Computed values

- Br₂GeI₂Rb₂ in #139, +2% (001) biaxial strain: PET-OMat-S (machine-learned potential) volume 42.8 Å³/atom
- AsBaCdF in #129: r2SCAN meta-GGA volume 23.5 Å³/atom
- ordered InP₀.₂₅As₀.₇₅ in #38: r2SCAN meta-GGA volume 27.8 Å³/atom
- Hf3MoN3 in R3m, at 1.5 GPa: r2SCAN meta-GGA volume 12.6 Å³/atom